Simulation summary

formula & space group & system & theory & remark & result & measured \\
\hline
ZnCuAl & Ama2 & on the lattice of AuCuAl & PBEsol & - & EPC constant λ 0.330; 300 K electron mean free path 12.68 nm & - \\
bcc K & - & - & PBEsol & - & EPC constant λ 0.133; 300 K electron mean free path 36.80 nm & electron–phonon coupling constant = 0.13 (recommended thermodynamic lambda) \\
Nb$_{2}$Mo$_{2}$CN$_{3}$ & Pm & - & r2SCAN & - & EPC constant λ 0.229; 300 K electron mean free path 11.64 nm & - \\
ZrTa5 & Cmmm & - & r2SCAN & doubtful & EPC constant λ 1.616; 300 K electron mean free path 1.425 nm & - \\
TiMoCu & P4/nmm & +0.75% biaxial strain in the (100) plane & PBEsol & - & EPC constant λ 0.260; 300 K electron mean free path 9.863 nm & - \\
BaScMg & Imma & - & r2SCAN & - & EPC constant λ 0.492; 300 K electron mean free path 2.378 nm & - \\
TiAl & Pmma & - & PBEsol & - & EPC constant λ 0.368; 300 K electron mean free path 4.228 nm & - \\
Ru$_{3}$PtAl$_{4}$ & Pmmm & with the lattice vectors of Ru$_{3}$NiAl$_{4}$ & r2SCAN & - & EPC constant λ 0.248; 300 K electron mean free path 15.09 nm & - \\
ScAgCuIn & F$\bar{4}$3m & - & r2SCAN & - & EPC constant λ 0.326; 300 K electron mean free path 8.683 nm & - \\
YZrLi$_{2}$ & Fm$\bar{3}$m & - & r2SCAN & doubtful: two programs disagree under PBEsol & EPC constant λ 0.509 & - \\
TaTi$_{2}$N$_{3}$ & Amm2 & - & r2SCAN & - & EPC constant λ 0.918; 300 K electron mean free path 1.818 nm & - \\
Hf$_{2}$LiGa & Fm$\bar{3}$m & with the lattice vectors of Hf$_{2}$CuGa & r2SCAN & - & EPC constant λ 0.252; 300 K electron mean free path 7.303 nm & - \\
Cu$_{3}$Al$_{5}$ & Amm2 & - & PBEsol & - & EPC constant λ 0.384; 300 K electron mean free path 11.78 nm & - \\
Pt$_{3}$Au & Cmmm & - & PBEsol & - & EPC constant λ 0.339; 300 K electron mean free path 8.592 nm & - \\
Sr2CuSn3 & Cm & - & r2SCAN & - & EPC constant λ 0.814; 300 K electron mean free path 2.673 nm & - \\
VSn & P2$_{1}$3 & - & PBEsol & - & EPC constant λ 0.323; 300 K electron mean free path 4.222 nm & - \\
HfTaW4 & Cmmm & - & r2SCAN & - & EPC constant λ 0.310; 300 K electron mean free path 12.11 nm & - \\
Hf3TaC4 & Pmmm & - & r2SCAN & - & EPC constant λ 0.398; 300 K electron mean free path 10.16 nm & - \\
VMoP$_{2}$ & Pmm2 & superlattice with a 1 + 1 repeat & r2SCAN & - & EPC constant λ 0.275; 300 K electron mean free path 6.960 nm & - \\
SrYPt$_{2}$ & Amm2 & with the lattice vectors of CaYPt$_{2}$ & r2SCAN & - & EPC constant λ 0.207; 300 K electron mean free path 13.27 nm & - \\
CaZn$_{2}$GaAl & Imm2 & with the lattice vectors of LaZn$_{2}$GaAl & r2SCAN & - & EPC constant λ 0.397; 300 K electron mean free path 11.10 nm & - \\
Mo2IrNi & Pmmm & - & r2SCAN & - & EPC constant λ 0.491; 300 K electron mean free path 6.758 nm & - \\
WN & Cm & - & r2SCAN & - & EPC constant λ 0.145; 300 K electron mean free path 17.89 nm & - \\
ScZrIr$_{2}$ & Cmmm & - & r2SCAN & - & EPC constant λ 0.432; 300 K electron mean free path 11.37 nm & - \\
Mo3Ag & Immm & - & r2SCAN & - & EPC constant λ 0.942; 300 K electron mean free path 2.826 nm & - \\
MAX-phase Ti$_{2}$AlN & - & +1.12% [0001]/[11$\bar{2}$0] shear strain & r2SCAN & - & EPC constant λ 0.281; 300 K electron mean free path 8.088 nm & - \\
MoPd & Pmma & - & r2SCAN & - & EPC constant λ 0.506; 300 K electron mean free path 4.727 nm & - \\
IrRuSi$_{2}$ & Pmn2$_{1}$ & - & r2SCAN & - & EPC constant λ 0.335; 300 K electron mean free path 6.537 nm & - \\
MgTiZn2 & Fm-3m & - & r2SCAN & doubtful: two programs disagree under PBEsol & EPC constant λ 0.212 & - \\
HfGe & Cmcm & - & r2SCAN & - & EPC constant λ 0.330; 300 K electron mean free path 8.387 nm & - \\
Ta3NbW2Ag2 & Pmm2 & - & r2SCAN & - & EPC constant λ 0.674; 300 K electron mean free path 3.266 nm & - \\
YNi$_{3}$Zn$_{2}$ & Cmmm & - & r2SCAN & - & EPC constant λ 0.355; 300 K electron mean free path 6.404 nm & - \\